Compound, Symmetry, Theory, Remark, Energy of formation [eV/atom], observed
Ga₃Ru₄Zr, P4/mmm, r²SCAN, -, -0.51, -
TiSn3C4, P3m1, PBEsol, -, 0.57, -
WGe₂, I4/mmm, PBEsol, -, -0.03, -
Hg₆S₅Te, P3m1, PET-OMat-S (machine-learned potential), -, -0.11, -
Ga₂Mo₂LaC, P4/mmm, r²SCAN, -, -0.43, -
Pb₄SSeTe₂, Pmm2, HSE06, -, -0.50, -
AlGa₂Sc₂N₅, R3m, PET-OMat-S (machine-learned potential), -, -1.08, -
AgPd, Pmmn, LDA, -, -0.03, -
Al₅CuRh₂, Pm, BEEF-vdW, -, -0.55, -
LaAlF6, Fm-3m, HSE06, doubtful: it includes the strain energy of another functional's geometry, -4.03, -
Cu₂IrTa, I4/mmm, vdW-DF, -, -0.16, -
rock-salt HfC, Fm-3m, r2SCAN+SOC, -, -1.14, formation enthalpy -208 kJ/mol (NaCl-type)
Rb2Sb2STe2Se, P1, r2SCAN+SOC, -, -0.70, -
Pb3SSe2, C2/c, optB88-vdW, -, -0.70, -
AlCo₃Ta₂, Cmmm, PBEsol, -, -0.29, -
ScCuGeS₄, I-4, PET-OMat-S (machine-learned potential), -, -0.80, -
AlW₃Nb₄, Pmmm, MACE-MPA-0 (machine-learned potential), -, -0.08, -
ScAlN2, Pmmn, r2SCAN+rVV10, doubtful: it includes the strain energy of another functional's geometry, -1.83, -
InMo₄GeC₂, P-6m2, r²SCAN, -, -0.08, -
PtSSe, P-3m1, PET-MAD-S 1.6 (machine-learned potential), doubtful: it includes the strain energy of another functional's geometry, -0.46, -
Bi₂Mg₄O, I4/mmm, PBEsol, -, -0.89, -
AlCd₂KS₄, I-42m, PET-OMat-S+D3(BJ) (machine-learned potential), -, -1.00, -
GaNi₂Y₂, Immm, PBEsol, -, -0.59, -
SnZnCa, P6₃/mmc, HSE06, doubtful: it includes the strain energy of another functional's geometry, -0.52, -
Rh₂TiSc₃, P4mm, r²SCAN, -, -0.61, -
SnSi₆C, Pm, r2SCAN+rVV10, -, 0.24, -
AgNa₄Cl₅, R-3m, PBEsol+D3, -, -1.86, -
KLiSe, P4/nmm, LDA, -, -1.36, -
GaAu₆Sr₄Si, Fmm2, AM05, doubtful: it includes the strain energy of another functional's geometry, -0.63, -
YScCSe, P-6m2, HSE06, -, -1.35, -
TaCu₃Se₂Te₂, Cmm2, HSE06, doubtful: it includes the strain energy of another functional's geometry, -0.53, -
RhIr₂ScB₂, Cmmm, LDA, doubtful: it includes the strain energy of another functional's geometry, -0.68, -